Simulation summary

* NaCrF6 in Pnma, #62: r2SCAN+U+rVV10 bulk modulus 29 GPa
* PaPtAl in F-43m: r2SCAN meta-GGA bulk modulus 135 GPa